DFT results

Crystal, Space group, Method, Remark, Bulk modulus [GPa]
AlPSeS2, C2/m, PET-OMAD-S+D3(BJ) (machine-learned potential), -, 27
Cu2HgSnSeSTe2, "P1, triclinic", PET-OMAD-S (machine-learned potential), -, 56
LiCuInAlTe3S, "P1, triclinic", DFT-PBEsol, -, 44
Ni5As, "Cmmm, orthorhombic", DFT-r2SCAN, doubtful, 194
Zr2CN4, "P-3m1, trigonal", PET-OMAD-S (machine-learned potential), -, 166
In4AlGaP2Sb4, "P1, triclinic", PET-OMat-S (machine-learned potential), -, 47
K2PbSeTe, "P21/m, monoclinic", DFT-PBEsol, -, 14
MgHgBeS3, Imm2, DFT-PBEsol, -, 69
Sr6SeTe3S2, C2, PET-MAD-S 1.6 (machine-learned potential), -, 41
Ba2CN2Cl2, "C2/m, monoclinic", DFT-PBEsol, -, 40
Y6Zn4AlGa, C2/m, SevenNet-0 (machine-learned potential), -, 62
BeGaAlSe4, I-4, DFT-PBEsol, -, 50
Hf2ZrS3Te3, P3m1, rVV10, -, 32
BaCaCdAs2, "Cmc21, orthorhombic", PET-MAD-S 1.6 (machine-learned potential), -, 43
SrY2O4, "Fd-3m, cubic", GAM, -, 104
Sr4SbPBr2, I-4m2, DFT-PBEsol, -, 30
NaLiPd3O4, Imm2, DFT-PBEsol, -, 88
Cs2MgGeTe4, "I-42m, tetragonal", DFT-PBEsol, -, 17
Rb2SrIn, P4/mmm, PET-OMat-S (machine-learned potential), -, 7
ScZrZn2, "Fm-3m, cubic", DFT-PBEsol, -, 100
Ir3In, Pm-3m, DFT-PBEsol, -, 279
BaCu2P2, I4/mmm, DFT-r2SCAN, -, 71
CsInO2, "R-3m, rhombohedral", DFT-PBEsol, -, 93
MgHfCoGa, "F-43m, cubic", SevenNet-l3i5 (machine-learned potential), -, 118